Task: estimate the DFT (r2SCAN) result for W6C5 (C2/m).
Answer: lattice constant a 5.292 Å, lattice constant b 9.181 Å, lattice constant c 5.271 Å, density 15.99 g/cm³, mean distance to the nearest neighbour 2.149 Å and β of the conventional cell 109.4 °

Task: estimate the DFT (PBE) result for Ga$_2$FeMnF$_{10}$ (C2/m) (+3% (001) biaxial strain) (remark: doubtful).
Answer: energy relative to the unstrained cell 8.638 meV/atom

Q: What does DFT (PBEsol) give for Al$_5$GaP$_6$ (Cm) (+2% (100) biaxial strain)?
A: The longest distance from Al to its first shell of neighbours is 2.386 Å and the strain normal to the (100) plane is -2.080 %.

Task: estimate the PET-OMAD-S (machine-learned potential) result for NbTaTe$_5$ (Pm).
Answer: volume 34.5 Å³ per atom